## Ru(0001) (clean) vs. a-HfO$_{2}$ (6.7 OH nm⁻²), initial uptake of trichloro(cyclopentadienyl)hafnium after the inhibitor (dimethylamino)trimethylsilane (100 Pa; a layer with a one-molecule gap in each cell wherever it stays), p$_{precursor}$ = 10 Pa
transition-state theory on optB88-vdW//r²SCAN+rVV10 (no better than guessing on published processes) results
remark: r2SCAN+rVV10 missed its lab check on sticking probabilities; first steps on ideal surfaces, not a film's selectivity; one patch of a glass that a learned potential made; the limits are for a further step that takes 1 s or no time; this approach missed its lab check on selectivity; uptake on HfO2 is rough; uptake on Ru(0001) may be too high
minimum log10 ratio of the uptake rate on Ru(0001) to that on HfO$_{2}$ at 150 °C: 0.0
upper end of the range of log10(rate on Ru(0001) / rate on HfO$_{2}$) for uptake at 150 °C: 2.5